Calculated properties

compound; symmetry; case; method; remark; result
Al adatom on the La-terminated C15 Al2La(331) surface; -; bulk-terminated, minimum-surface-energy termination; r2SCAN meta-GGA; "not checked against measurements; uses lower magnetic states in which it wasn't relaxed; this ideal face wouldn't be stable in equilibrium"; "Vineyard attempt frequency (along [-110]) 4.4 THz; magnitude of the saddle's imaginary frequency (along [-110]) 1.5 THz"
dried amorphous SiO2, with strained, exposed Si and 1.4 free OH per nm²; -; "surface Si atom (bonded to 4 O, and to P of the adsorbate; 1.5 Å below the adsorbate-free surface's top heavy atom) beside intact adsorbed PH3, coverage 0.69 per nm²"; r²SCAN on r²SCAN+rVV10 geometries; "one small patch, and a learned potential made the glass; the surface is metastable, as it has a lower form"; "Bader charge of Si (ground state) 3.15 e; Bader charge of Si (with the core hole, counting its charge) 2.98 e"
gas-phase reaction BCl2(NHiPr) → BCl2(NH2) + propene; -; -; PBE0-D3(BJ); not checked against measurements; "reaction enthalpy at 298 K 85.6 kJ/mol; reaction entropy at 298 K and 1 bar 171 J/(mol K)"
InGaZnO4 with an amorphous structure; -; "Zn atom (bonded to 4 O; 3.52 Å from the defect) at an O vacancy holding one H (charge +1; as H on metal; the missing O was bonded to 1 In, 1 Ga and 1 Zn; nearest metals Ga at 2.0 Å, Zn at 2.0 Å, In at 2.5 Å, Zn at 3.2 Å and In at 3.4 Å)"; r2SCAN meta-GGA; "such values missed their lab check; a learned potential made the glass"; "quadrupole coupling C_Q of ⁶⁷Zn 26.3 MHz; field-gradient asymmetry η 0.53"
P in place of one Ti atom 1.0 Å below the Si-terminated C49-TiSi2(021) surface; -; axes a < c < b, P relaxes off the site; rev-vdW-DF2; "this method missed its lab check on pure metals; the real surface would probably be partly covered by its own adatoms; metastable, as the impurity lies lower away from the site; reference state: metastable, as a structure with a displaced host atom lies over 1 eV lower"; segregation energy (from the like site 4.5 Å deep, negative if this site is favored) -1.75 eV
initially bare TiN(111), ending in Ti, after replacing 6.5 N per nm² by 3 Cl each; -; in-plane supercell area: 0.93 nm2; r²SCAN+rVV10; "a rebuilt layer, which a real surface needn't reach; r2SCAN+rVV10's magnetism here may be an artefact; the slab may be too thin"; "mean Bader charge (added Cl bonded to 3 Ti) -0.73 e; mean Cl-Ti bond length (added Cl bonded to 3 Ti) 2.471 Å"
bare silicon (001) wafer surface, 2×1 reconstructed; -; reaction Si3H8(g) → Si3H7* + H* (dissociative adsorption) at the two atoms of one dimer (bare Si and bare Si), 2.36 nm² simulation cell; r²SCAN+rVV10; -; "length of the new Si-Si bond in the product 2.34 Å; length of the new H-Si bond in the product 1.49 Å"
reaction IrOBr(g) + e⁻ → IrBr⁻(g) + O(g); -; -; PBE0-D3(BJ)//ωB97X-D3(BJ); "not checked against measurements; a ground state's spin is unsure"; thermochemical threshold energy at 0 K 3.05 eV
P at the (10-11)[1-210] symmetric tilt grain boundary in hcp Ru; -; substituting for Ru, 1.52 solute atoms per nm²; r2SCAN meta-GGA; -; "shortest P-Ru distance 2.45 Å; Bader charge of the P solute -0.37 e; expansion normal to the boundary, relative to the clean one -0.04 Å"
bixbyite indium oxide; Ia-3; hydrogen at an interstitial site neighboring a nitrogen-on-oxygen substitution (H(i)–N(O)), charge +1, spin 1/2, about C1 symmetry, nucleus: O with 4 In at 2.12 to 2.23 Å, 2.89 Å from the atom with the most spin; PBEsol on HSE06 geometries; "this charge is never the stable one; the sign means little, as η is near 1"; quadrupole coupling eQVzz/h of ¹⁷O -2.19 MHz
unimolecular decomposition of CrI2(g) to CrI(g) and I(g); -; -; CCSD(T)//ωB97X-D3(BJ); not checked against measurements; bond dissociation energy at 0 K 2.50 eV
trigonal ditantalum nitride; P-3m1; O randomly substituted for N, mean over directions with stationary atoms, defect-to-lattice-site ratio 3.0:100, or 9% of the nitrogen positions; PBEsol + Kubo-Greenwood; "not checked against measurements; over 15% unsure, as the sampled cells differ; the extrapolation to zero broadening is over 20% unsure"; "residual resistivity 15.0 μΩ cm; residual resistivity per defect concentration 5.0 μΩ cm per % of sites"